RPBE//r2SCAN+rVV10 run on otherwise adsorbate-free Si(001)-2×1 at −1.5% in-plane strain, reaction SiH3* → SiH2* + H* (decomposition of an adsorbed fragment; the group's H moves to a surface Si atom that is three or more bonds from its site, and its Si atom bonds to a surface Si atom that is two bonds from its site) at the two atoms of one dimer (Si-SiH3 and Si-H), 2.29 nm² surface cell (remark: not checked against measurements; a bare dimer is flat rather than buckled in some state) finished: reaction energy = -0.23 eV, best-site reaction energy to the product, among the sites sampled = -0.70 eV
HSE06 run on monoclinic HfO2 [P21/c], interstitial W, with the pure elements as reservoirs (remark: a lower state may be missing; a hybrid suits this metal reservoir poorly; not checked against measurements) finished: charge-state -1 formation energy (E_F at the VB maximum) = 13.02 eV, charge-state -2 formation energy (E_F at the VB maximum) = 18.16 eV
harmonic transition-state theory on optB88-vdW//rev-vdW-DF2 run on CH3CCHC(CH3)O* → CH3CCHCCH3* + O* on Co/Si-terminated CoSi2(110) (remark: the same calculation in rev-vdW-DF2 missed its lab check on barriers) finished: log10 k_f(200 °C) in s⁻¹ = 6.6, log10 k_f(300 °C) in s⁻¹ = 7.6, log10 k_f(400 °C) in s⁻¹ = 8.4, log10 of the reverse rate constant in s⁻¹ at 300 °C, per site at unit coverages = -6.5
rev-vdW-DF2 run on CH3* on Rh(211) at an EtCp precoverage of 1.7 nm⁻², surface cell area 1.78 nm² (remark: this method missed its lab check on clean surfaces; the clean surface's cell may differ in width) finished: change in adsorption energy relative to the clean surface (positive = weaker binding) = 0.03 eV